Compound & Space group & System & Method & Remark & Result \\
\hline
Ag5Cu3 & I4mm & (100) surface, 3.9 Å film & r²SCAN & - & work function 4.46 eV \\
hexagonal ordered YTe$_{0.5}$S$_{0.5}$(11-20) & P6$_3$/mmc & slab thickness = 6.0 Å & HSE & - & work function 2.76 eV \\
orthorhombic Hf$_2$TiMoN$_2$(0 1 0) & Amm2 & slab thickness = 7.5 Å & r²SCAN & - & mean nearest-neighbour (NN) spacing 2.122 Å; extent of the slab's atomic coordinates along the surface normal 6.439 Å; smallest interatomic separation 2.047 Å \\
monoclinic TiMo$_3$S$_7$Se & Pm & Cl-on-S substitution (ClS) (site 6 of 7), 1 out of 28 & HSE06+D3(BJ) & doubtful: it includes the strain energy of another functional's geometry & ΔE$_{sub}$ -0.81 eV \\
cubic platinum & Fm-3m & substitutional Mo (MoPt), 1 out of 27 & HSE & - & DOS near E$_F$ (about ±0.4 eV) 1.067 states/eV per atom \\
monoclinic La$_2$AgGa$_{10}$ & C2/m & Zn-on-Ga substitution (ZnGa) (site 1 of 4), 1 out of 40 & r²SCAN+D3(BJ)-ATM & doubtful: it includes the strain energy of another functional's geometry & ΔE$_{sub}$ -0.06 eV \\
orthorhombic Na$_2$ZnCuF$_6$ & Amm2 & - & PBEsol+DMFT & - & largest long-lived d-shell local moment in the paramagnetic state 0.962 μB; largest equal-time local magnetic moment of any d shell 0.981 μB \\
tetragonal SnGe$_2$ & I-4m2 & Sb-on-Ge substitution (SbGe) (next to 4 Sn), 1 out of 20 & r²SCAN & - & ΔE$_{sub}$ 0.46 eV \\